DFT results

We ran DFT (r2SCAN) on KN3 in #166 and found that its conduction-band effective mass is 1.05 m_0. When NaAsTe2 in #160 is calculated with TPSS, the conduction-band effective mass is 0.11 m_0. We ran r2SCAN+D3(BJ) on AsTeCl in P63mc and found that its conduction-band effective mass is 0.21 m_0. We ran DFT (r2SCAN) on RbSbCl3F in #1 and found that its conduction-band effective mass is 1.28 m_0. We ran LAK on In2Ag2SeTe3 in #5 and found that its conduction-band effective mass is 0.09 m_0. When BaSrW2O8 in I-4 is calculated with r2SCAN+rVV10 (remark: doubtful), the conduction-band effective mass is 1.94 m_0. We ran r2SCAN+SOC on SnCs2GeF2Br4 in #6 and found that its conduction-band effective mass is 0.63 m_0. When AsSb3Se4Te2 in #160 is calculated with MVS, the conduction-band effective mass is 0.17 m_0. We ran DFT (r2SCAN) on B7N4P3 in #119 (remark: doubtful) and found that its conduction-band effective mass is 0.77 m_0. We ran LDA (VWN) on Na2LaBiSe4 in P2/m (remark: doubtful) and found that its conduction-band effective mass is 0.24 m_0. We ran DFT (PBEsol) on Zn3PbS4 in #215 and found that its conduction-band effective mass is 0.32 m_0. When NbAlO4 in #30 is calculated with DFT (r2SCAN) (remark: doubtful), the conduction-band effective mass is 3.25 m_0. When Bi3O4Br in #123 is calculated with DFT-LDA, the conduction-band effective mass is 0.24 m_0. We ran GLLB-SC on GaBr2I in #12 and found that its conduction-band effective mass is 0.72 m_0. We ran r2SCAN+rVV10 on MgHg2BeZn2S6 in Cm and found that its conduction-band effective mass is 0.21 m_0. When Hf2CN4 in #164 is calculated with vdW-DF, the conduction-band effective mass is 0.99 m_0.